## monoclinic C14H17N3O2 (space group #5)
r2SCAN+rVV10 results
occupation n_2p per C atom: 2.9
normalized first moment of the occupied C 2p projected density of states about the VBM: -4.80 eV
occupation n_1s per H atom: 0.7
normalized first moment of the occupied H 1s projected density of states about the VBM: -5.20 eV
occupation n_2p per O atom: 4.6
normalized first moment of the occupied O 2p projected density of states about the VBM: -3.77 eV